{"compound": "Mg3Mn4O8", "space_group": "R-3m", "method": "r2SCAN+rVV10", "largest site-resolved magnetic moment [μ_B]": 4.15, "saturation magnetization [T]": 0.00, "energy of the lowest non-ferromagnetic order relative to the ferromagnetic state [meV per magnetic atom]": -55}
{"compound": "Cu2FeGaS4", "space_group": "P2221", "method": "r²SCAN", "largest site-resolved magnetic moment [μ_B]": 3.41, "saturation magnetization [T]": 0.00, "energy of the lowest non-ferromagnetic order relative to the ferromagnetic state [meV per magnetic atom]": -259}
{"compound": "Ba4CuRuO8", "space_group": "C2/m", "method": "r²SCAN", "largest site-resolved magnetic moment [μ_B]": 1.45, "saturation magnetization [T]": 0.00, "absolute value of the spin polarization at EF [%]": 0.0, "energy of the lowest non-ferromagnetic order relative to the ferromagnetic state [meV per magnetic atom]": -63}
{"compound": "LiMnF3", "space_group": "Pnna", "method": "PBE", "largest site-resolved magnetic moment [μ_B]": 4.18, "saturation magnetization [T]": 0.00, "energy of the lowest non-ferromagnetic order relative to the ferromagnetic state [meV per magnetic atom]": -20.7}
{"compound": "RbScI3", "space_group": "Pnma", "method": "r2SCAN+rVV10", "remark": "the magnetic order is undecided", "largest site-resolved magnetic moment [μ_B]": 0.74, "saturation magnetization [T]": 0.06, "absolute value of the spin polarization at EF [%]": 100, "energy of the lowest non-ferromagnetic order relative to the ferromagnetic state [meV per magnetic atom]": 1.2}
{"compound": "Ga2Mn", "space_group": "I4/mmm", "method": "r²SCAN", "largest site-resolved magnetic moment [μ_B]": 3.29, "saturation magnetization [T]": 0.84, "absolute value of the spin polarization at EF [%]": 12, "energy of the lowest non-ferromagnetic order relative to the ferromagnetic state [meV per magnetic atom]": 54}
{"compound": "FeRu2Ti", "space_group": "Fm-3m", "method": "PBE", "largest site-resolved magnetic moment [μ_B]": 3.01, "saturation magnetization [T]": 0.83, "absolute value of the spin polarization at EF [%]": 68, "energy of the lowest non-ferromagnetic order relative to the ferromagnetic state [meV per magnetic atom]": 56}
{"compound": "manganese oxyhydroxide", "space_group": "P21", "method": "r2SCAN+U", "largest site-resolved magnetic moment [μ_B]": 3.40, "saturation magnetization [T]": 1.39, "energy of the lowest non-ferromagnetic order relative to the ferromagnetic state [meV per magnetic atom]": 8.3}